Calculated properties

[SevenNet-l3i5 (machine-learned potential)] Y2ScInN4 (Cmmm), -3% uniaxial strain parallel to [010]: E_strained − E_unstrained = 7.924 meV atom⁻¹, uniaxial tensile stress (negative in compression) = -6.521 GPa
[SevenNet-l3i5 (machine-learned potential)] NbRuNiAl (I-4m2): wavenumber of the lowest-lying optical phonon at the Brillouin zone centre (negative if imaginary) = 132.0 1/cm
[N12] CuAgCdSiS2Te2 (C2): volume per atom = 24.5 Å³ per atom
[r²SCAN+SOC] CoPtGe (F-43m), cell parameters taken from RhPtGe (remark: doubtful): magnetic moment = 0.33 μB/atom
[M11] half-Heusler TiPtGe (F-43m): theoretical smallest direct gap = 7.234 eV
[HSE06] PdNi2Tl (P4/mmm): electronic density of states near the Fermi level (within about 0.2 eV) = 0.334 states/eV per atom, spin polarisation of the electronic states near the Fermi level = -18.17 %, maximum atom-resolved spin moment = 0.926 Bohr magnetons
[r²SCAN+SOC] Pb3Si2 (R-3m): ΔHf = 0.35 eV/atom
[PBEsol] SnGeSi (P3m1): wavenumber of the lowest-lying optical phonon at the Brillouin zone centre (negative if imaginary) = 43.22 1/cm
[SCAN+rVV10] InGaAl2P2Sb2 (P2): ΔHf = -0.28 eV/atom
[r2SCAN] Y3Sc3CuSi2 (P-62m) (remark: doubtful): ρph(300 K) in the ab plane = 270.4 μΩ·cm, phonon-induced electrical resistivity in the c direction at 300 K = 327.8 μΩ·cm, EPC constant λ = 0.856, electron MFP at 300 K = 0.916 nm
[MACE-MPA-0 (machine-learned potential)] AuAg2In (I4/mmm): ΔHf = -0.12 eV/atom
[r2SCAN] V3NbRu2 (P4/mmm): ρ0λ along c = 10.67 10⁻¹⁶ Ω m²
[vdW-DF3-opt1] WAgGa2 (P4/mmm): electronic density of states near the Fermi level (within about 0.2 eV) = 0.414 states/eV per atom
[r2SCAN] Sr2Se3 (I4_1md): wavenumber of the lowest-lying optical phonon at the Brillouin zone centre (negative if imaginary) = 14.93 1/cm
[PBEsol] W2IrCo (P4/mmm): room-temperature resistivity = 10.4 μΩ·cm
[r²SCAN+rVV10] Si3Ge2Sn (I-4m2), -1.2% uniaxial strain parallel to [001]: volume per atom = 22.8 Å³ per atom
[PBEsol] gallium monoxide (I4/mmm): volume per atom = 13.7 Å³ per atom
[PET-OMAD-S (machine-learned potential)] AgCuSc2S4 (I-42m): ΔHf = -1.15 eV/atom
[PBEsol] RuCoGaGe (F-43m): wavenumber of the lowest-lying optical phonon at the Brillouin zone centre (negative if imaginary) = 186.3 1/cm, EPC constant λ = 0.182, electron MFP at 300 K = 12.09 nm
[MACE-MPA-0+D3(BJ) (machine-learned potential)] Ba2CuAgCd2S5 (Cm), +2.25% (001) biaxial strain: wavenumber of the lowest-lying optical phonon at the Brillouin zone centre (negative if imaginary) = 39.66 1/cm
[HISS] Fe6SnGe (P4/mmm): magnetic moment = 2.22 μB/atom
[HSE06] K2Li4AsSb (Pmm2) (remark: without LO-TO splitting): highest Γ-point phonon frequency = 438 1/cm
[PET-OMat-S (machine-learned potential)] Lu3AgGa2 (P4/mmm) (remark: doubtful: it relaxed to a cell whose proportions differ from the given one's by over 8%): volume per atom = 21.7 Å³ per atom
[r2SCAN] VCr (Pm-3m), cell parameters taken from VMo: electronic density of states near the Fermi level (within about 0.2 eV) = 1.292 states/eV per atom, average vF = 3.643 10⁵ m/s, maximum atom-resolved spin moment = 0.000 Bohr magnetons
[r2SCAN] CdBeSSe (Pmn2_1), (001) biaxial strain, ε∥ = +2.4%, ε⊥ = 0: static dielectric constant = 9.5
[PBEsol] YFe2GeSi (I4mm), (001) biaxial strain, ε∥ = +1.5%, ε⊥ = 0: wavenumber of the lowest-lying optical phonon at the Brillouin zone centre (negative if imaginary) = 137.1 1/cm
[LDA (VWN)] L12 Cu3Al (Pm-3m) (remark: doubtful: it includes the strain energy of another functional's geometry): ΔE (vs. Fm-3m phase) = -14.02 meV atom⁻¹
[rVV10] WMo3S8 (P-6m2), shear strain of +2.25% between the [1-100] and [0001] directions: wavenumber of the lowest-lying optical phonon at the Brillouin zone centre (negative if imaginary) = 15.80 1/cm
[r2SCAN] Mg2Si2PAs3 (C2): volume per atom = 22.7 Å³ per atom
[PBEsol] MgZnP (C2/m) (remark: without LO-TO splitting): highest Γ-point phonon frequency = 343 1/cm
[r2SCAN] Hf2Ti2P (P-3m1): ΔHf = -0.36 eV/atom
[rev-vdW-DF2] Mo3S3Se2Te (Cm), (001) biaxial strain, ε∥ = +1.5%, ε⊥ = 0: theoretical smallest direct gap = 1.181 eV